{"compound": "WTiSi2", "space_group": "Pmm2", "system": "+1% biaxial strain in the (001) plane", "method": "DFT-r2SCAN", "volume [Å³/atom]": 14.7}
{"compound": "hexagonal GePd2", "method": "DFT-PBEsol", "volume [Å³/atom]": 14.8}